MgCdZnCuO4 (Pm); GGA-PBE (remark: doubtful: it includes the strain energy of another functional's geometry); ΔE_mix vs. Pm MgCdZn2O4 and Pm MgCdCu2O4: 12.41 meV per atom